Computed values

compound & space group & system & functional & surface energy [J/m²] \\
\hline
GeIr2TeZr2 & P-4m2 & (100) surface plane & PBEsol & 1.83 \\